DFT results

copper gallium disulfide in R3̄m, point defect Hg_Ga, 1 in 7 | PET-MAD-S 1.6 (machine-learned potential) | energy of substitution: 1.41 eV
Al₂Si₂Sr in P3̄m1, point defect Sn_Al, 1 in 12 | r2SCAN | energy of substitution: 0.88 eV